Relaxed structures from a DFT study of MoBr3 adsorbed on Si-terminated Mo3Si(110) precovered with 17.7 Si per nm²

They can include metastable forms and reference structures, such as a clean host or a free molecule. Learned potentials proposed many of the starting structures, and made any amorphous part.

A slab (Br3Mo49Si48), relaxed in rev-vdW-DF2 with the first 32 atoms held:
100
Lattice="11.9807 0 0 -3.9936 11.2955 0 0 0 25" pbc="T T F"
Si 5.99 0 6
Si 9.984 1.412 6
Si 1.997 2.824 6
Si 5.99 4.236 6
Si -1.997 5.648 6
Si 1.997 7.06 6
Si 5.99 8.472 6
Si -1.997 9.884 6
Mo 0.499 0.706 6.865
Mo 3.494 0.706 6.865
Mo -0.499 3.53 6.865
Mo 8.486 3.53 6.865
Mo 4.493 6.354 6.865
Mo 7.488 6.354 6.865
Mo 0.499 9.178 6.865
Mo 3.494 9.178 6.865
Mo 7.987 0.706 7.729
Mo 5.99 2.118 7.729
Mo 3.994 3.53 7.729
Mo 1.997 4.942 7.729
Mo 0 6.354 7.729
Mo -1.997 7.766 7.729
Mo 7.987 9.178 7.729
Mo 5.99 10.589 7.729
Mo 1.498 2.118 8.594
Mo 10.483 2.118 8.594
Mo 6.489 4.942 8.594
Mo 9.485 4.942 8.594
Mo 2.496 7.766 8.594
Mo 5.491 7.766 8.594
Mo -1.498 10.589 8.594
Mo 1.498 10.589 8.594
Si 0.006 0.002 9.455
Si 3.978 1.402 9.457
Si 8.008 2.856 9.467
Si -0.006 4.234 9.458
Si 4.01 5.657 9.453
Si 7.982 7.032 9.462
Si 0.009 8.485 9.463
Si 3.979 9.864 9.453
Mo 9.449 0.665 10.29
Mo 6.53 0.767 10.279
Mo 5.466 3.47 10.296
Mo 2.544 3.576 10.298
Mo 1.473 6.302 10.305
Mo -1.453 6.406 10.309
Mo -2.54 9.133 10.287
Mo 6.512 9.205 10.296
Mo 0.01 2.127 11.128
Mo 1.98 0.692 11.193
Mo 10.021 3.546 11.21
Mo 8.01 4.93 11.219
Mo 6.01 6.335 11.204
Mo 4.001 7.734 11.184
Mo 1.994 9.168 11.182
Mo 0.004 10.609 11.157
Mo 8.405 7.687 12.109
Mo 4.462 10.433 12.111
Mo 4.402 2.029 12.196
Mo 7.589 2.139 12.22
Mo 0.489 4.88 12.199
Mo 3.55 5.049 12.166
Mo -0.478 7.871 12.171
Mo 7.528 10.682 12.176
Si 6.1 0.103 12.662
Si 9.96 1.292 12.708
Si 2.027 2.908 12.683
Si 5.935 4.088 12.719
Si -1.892 5.767 12.707
Si 1.885 7.069 12.683
Si 6.072 8.514 12.741
Si -2.074 9.784 12.655
Si 0.595 9.73 13.48
Si -0.846 3.173 13.634
Si 7.287 5.88 13.629
Si 4.843 6.581 13.64
Si 3.163 8.982 13.619
Si 0.551 1.14 13.683
Si 8.715 3.802 13.715
Si 3.155 0.556 13.809
Si 3.915 3.608 14.341
Si 2.197 5.42 14.338
Si 8.159 0.644 14.352
Si 5.909 2.049 14.382
Si 5.909 10.364 14.372
Si 8.38 10.016 14.567
Si -1.674 6.581 14.909
Si 8.142 7.676 14.924
Si 0.102 8.082 15.092
Si 0.156 4.61 15.195
Si 2.018 11.029 15.19
Si 6.045 4.321 15.338
Si 1.871 2.821 15.392
Si 5.723 8.093 15.388
Si 2.455 7.554 15.46
Mo 1.679 0.402 15.845
Si -0.264 10.334 15.879
Br 11.307 0.921 16.854
Br 2.634 2.427 17.628
Br -1.886 9.981 17.885

A slab (Br3Mo49Si48), relaxed in rev-vdW-DF2 with the first 32 atoms held:
100
Lattice="11.9807 0 0 -3.9936 11.2955 0 0 0 25" pbc="T T F"
Si 5.99 0 6
Si 9.984 1.412 6
Si 1.997 2.824 6
Si 5.99 4.236 6
Si -1.997 5.648 6
Si 1.997 7.06 6
Si 5.99 8.472 6
Si -1.997 9.884 6
Mo 0.499 0.706 6.865
Mo 3.494 0.706 6.865
Mo -0.499 3.53 6.865
Mo 8.486 3.53 6.865
Mo 4.493 6.354 6.865
Mo 7.488 6.354 6.865
Mo 0.499 9.178 6.865
Mo 3.494 9.178 6.865
Mo 7.987 0.706 7.729
Mo 5.99 2.118 7.729
Mo 3.994 3.53 7.729
Mo 1.997 4.942 7.729
Mo 0 6.354 7.729
Mo -1.997 7.766 7.729
Mo 7.987 9.178 7.729
Mo 5.99 10.589 7.729
Mo 1.498 2.118 8.594
Mo 10.483 2.118 8.594
Mo 6.489 4.942 8.594
Mo 9.485 4.942 8.594
Mo 2.496 7.766 8.594
Mo 5.491 7.766 8.594
Mo -1.498 10.589 8.594
Mo 1.498 10.589 8.594
Si 0.006 0.004 9.463
Si 3.978 1.403 9.457
Si 8.005 2.849 9.463
Si -0.006 4.232 9.459
Si 4.008 5.657 9.452
Si 7.981 7.03 9.459
Si 0.007 8.483 9.458
Si 3.979 9.865 9.453
Mo 9.453 0.663 10.292
Mo 6.528 0.763 10.286
Mo 5.462 3.465 10.299
Mo 2.541 3.58 10.299
Mo 1.467 6.303 10.303
Mo -1.45 6.404 10.307
Mo -2.533 9.138 10.29
Mo 6.514 9.208 10.297
Mo 0.015 2.126 11.14
Mo 0.001 10.602 11.148
Mo 1.987 0.689 11.2
Mo 10.022 3.538 11.206
Mo 8.003 4.91 11.2
Mo 6.004 6.328 11.196
Mo 4.002 7.737 11.184
Mo 1.99 9.166 11.177
Mo 8.399 7.665 12.069
Mo 4.463 10.436 12.114
Mo 4.399 2.026 12.199
Mo 7.585 2.133 12.225
Mo 0.489 4.881 12.208
Mo 3.55 5.057 12.168
Mo -0.492 7.873 12.181
Mo 7.534 10.692 12.191
Si 6.092 0.086 12.67
Si 9.954 1.293 12.713
Si 2.036 2.917 12.681
Si 5.933 4.093 12.718
Si -1.901 5.756 12.696
Si 1.869 7.08 12.674
Si 6.095 8.52 12.74
Si -2.099 9.768 12.682
Si 0.53 9.77 13.492
Si -0.879 3.201 13.649
Si 7.286 5.889 13.611
Si 4.829 6.613 13.628
Si 3.176 8.96 13.596
Si 0.519 1.182 13.701
Si 8.693 3.814 13.714
Si 3.116 0.585 13.833
Si 3.921 3.624 14.331
Si 2.204 5.453 14.342
Si 8.141 0.619 14.354
Si 5.906 2.051 14.385
Si 5.912 10.356 14.385
Si 8.396 10.121 14.629
Si 8.164 7.758 14.817
Si -1.68 6.639 14.868
Si 0.088 8.131 15.118
Si 0.144 4.67 15.175
Si 1.986 11.044 15.205
Si 6.05 4.322 15.336
Si 1.879 2.918 15.435
Si 5.767 8.068 15.384
Si 2.442 7.597 15.471
Mo 1.643 0.519 15.896
Si -0.322 10.388 15.902
Br 11.334 1.102 16.96
Br 2.707 2.604 17.642
Br -1.862 10.122 17.95

A slab (Br3Mo49Si48), relaxed in rev-vdW-DF2 with the first 32 atoms held:
100
Lattice="11.9807 0 0 -3.9936 11.2955 0 0 0 25" pbc="T T F"
Si 5.99 0 6
Si 9.984 1.412 6
Si 1.997 2.824 6
Si 5.99 4.236 6
Si -1.997 5.648 6
Si 1.997 7.06 6
Si 5.99 8.472 6
Si -1.997 9.884 6
Mo 0.499 0.706 6.865
Mo 3.494 0.706 6.865
Mo -0.499 3.53 6.865
Mo 8.486 3.53 6.865
Mo 4.493 6.354 6.865
Mo 7.488 6.354 6.865
Mo 0.499 9.178 6.865
Mo 3.494 9.178 6.865
Mo 7.987 0.706 7.729
Mo 5.99 2.118 7.729
Mo 3.994 3.53 7.729
Mo 1.997 4.942 7.729
Mo 0 6.354 7.729
Mo -1.997 7.766 7.729
Mo 7.987 9.178 7.729
Mo 5.99 10.589 7.729
Mo 1.498 2.118 8.594
Mo 10.483 2.118 8.594
Mo 6.489 4.942 8.594
Mo 9.485 4.942 8.594
Mo 2.496 7.766 8.594
Mo 5.491 7.766 8.594
Mo -1.498 10.589 8.594
Mo 1.498 10.589 8.594
Si 7.986 2.84 9.449
Si 0.003 4.234 9.428
Si 4.006 5.639 9.44
Si 3.974 9.855 9.448
Si 0.007 -0.001 9.469
Si 3.977 1.389 9.478
Si 7.975 7.051 9.458
Si 0.012 8.485 9.454
Mo 9.455 0.671 10.281
Mo 6.52 0.76 10.298
Mo 5.468 3.455 10.305
Mo 2.565 3.57 10.307
Mo 1.491 6.305 10.292
Mo -1.47 6.436 10.284
Mo -2.547 9.137 10.304
Mo 6.524 9.209 10.336
Mo 9.99 3.547 11.13
Mo 5.979 6.333 11.137
Mo 1.977 0.689 11.219
Mo 0.001 2.129 11.153
Mo 7.99 4.944 11.178
Mo 3.973 7.695 11.153
Mo 1.966 9.126 11.209
Mo -0.011 10.573 11.194
Mo 4.461 10.499 12.041
Mo 0.443 4.844 12.062
Mo 3.627 5.004 12.216
Mo 8.349 7.743 12.222
Mo -0.453 7.793 12.155
Mo 7.497 10.698 12.242
Mo 4.441 1.988 12.266
Mo 7.593 2.196 12.259
Si -1.987 5.765 12.629
Si 6.132 0.049 12.69
Si 9.956 1.352 12.714
Si 1.992 2.992 12.7
Si 5.922 4.121 12.667
Si 5.894 8.414 12.748
Si -1.996 9.715 12.716
Si 1.906 6.852 12.786
Si 3.368 8.776 13.451
Si 0.745 9.598 13.511
Si 3.184 0.394 13.627
Si 0.623 1.172 13.633
Si -0.878 3.285 13.585
Si 7.096 5.996 13.581
Si 8.723 3.908 13.695
Si 8.088 0.593 14.32
Si 6.018 2.136 14.346
Si 5.97 10.482 14.306
Si 3.653 3.349 14.373
Si 8.341 9.557 14.438
Si 4.331 5.79 14.589
Si 0.635 4.851 14.699
Si -1.355 6.294 14.823
Si 8.422 7.289 15.073
Si 2.101 6.889 15.181
Si -0.124 8.227 15.157
Si 5.479 8.254 15.16
Si 1.964 11.035 15.248
Si 1.533 2.653 15.417
Si -1.544 10.313 15.45
Si 3.236 8.928 15.808
Si 5.52 3.783 15.952
Mo 6.407 6.097 16.011
Br 8.208 4.57 17.135
Br 4.788 2.716 17.804
Br 5.304 6.765 18.14

A slab (Br3Mo49Si48), relaxed in rev-vdW-DF2 with the first 32 atoms held:
100
Lattice="11.9807 0 0 -3.9936 11.2955 0 0 0 25" pbc="T T F"
Si 5.99 0 6
Si 9.984 1.412 6
Si 1.997 2.824 6
Si 5.99 4.236 6
Si -1.997 5.648 6
Si 1.997 7.06 6
Si 5.99 8.472 6
Si -1.997 9.884 6
Mo 0.499 0.706 6.865
Mo 3.494 0.706 6.865
Mo -0.499 3.53 6.865
Mo 8.486 3.53 6.865
Mo 4.493 6.354 6.865
Mo 7.488 6.354 6.865
Mo 0.499 9.178 6.865
Mo 3.494 9.178 6.865
Mo 7.987 0.706 7.729
Mo 5.99 2.118 7.729
Mo 3.994 3.53 7.729
Mo 1.997 4.942 7.729
Mo 0 6.354 7.729
Mo -1.997 7.766 7.729
Mo 7.987 9.178 7.729
Mo 5.99 10.589 7.729
Mo 1.498 2.118 8.594
Mo 10.483 2.118 8.594
Mo 6.489 4.942 8.594
Mo 9.485 4.942 8.594
Mo 2.496 7.766 8.594
Mo 5.491 7.766 8.594
Mo -1.498 10.589 8.594
Mo 1.498 10.589 8.594
Si 7.982 2.824 9.447
Si -0.007 4.231 9.432
Si 7.976 7.04 9.438
Si 3.978 1.374 9.469
Si 4.008 5.653 9.459
Si -0.007 8.486 9.459
Si 3.976 9.859 9.459
Si -3.987 11.294 9.464
Mo 6.526 0.737 10.329
Mo 9.449 0.668 10.286
Mo 5.451 3.457 10.284
Mo 2.546 3.579 10.283
Mo 1.482 6.319 10.301
Mo -1.467 6.413 10.305
Mo -2.534 9.135 10.303
Mo 6.527 9.21 10.312
Mo -0.021 2.12 11.132
Mo 9.958 3.52 11.138
Mo 1.963 0.705 11.216
Mo 7.966 4.907 11.165
Mo 5.97 6.33 11.175
Mo 3.964 7.721 11.194
Mo 1.947 9.127 11.185
Mo -0.033 10.569 11.236
Mo 0.436 4.837 12.047
Mo 8.374 7.628 12.074
Mo 4.471 10.475 12.087
Mo 4.408 2.032 12.153
Mo 3.575 4.993 12.241
Mo -0.452 7.77 12.228
Mo 7.535 10.697 12.221
Mo 7.577 2.159 12.32
Si 5.938 4.145 12.639
Si 9.97 1.312 12.701
Si 1.973 2.957 12.668
Si -1.93 5.706 12.679
Si 6.101 8.545 12.707
Si -2.109 9.638 12.746
Si 6.072 0.086 12.752
Si 1.875 6.863 12.854
Si 3.2 8.966 13.433
Si 0.617 9.618 13.537
Si 3.166 0.424 13.605
Si -0.763 3.243 13.616
Si 7.535 5.803 13.639
Si 4.76 6.758 13.622
Si 0.656 1.135 13.678
Si 8.878 3.76 13.731
Si 8.196 0.508 14.354
Si 5.967 2.255 14.403
Si 3.671 3.126 14.363
Si 6.116 10.414 14.372
Si 2.884 5.404 14.733
Si 8.468 7.778 14.738
Si 0.539 4.907 14.752
Si -1.292 6.641 14.822
Si -3.125 10.269 14.803
Si 5.739 4.708 15.076
Si 5.976 0.015 15.265
Si 2.52 7.85 15.32
Si 1.507 2.644 15.431
Si 0.175 8.328 15.468
Si 6.21 8.265 15.49
Si -0.388 10.73 15.784
Mo 4.51 6.606 16.134
Br 6.605 4.892 17.255
Br 5.938 8.614 17.812
Br 3.025 6.074 18.113
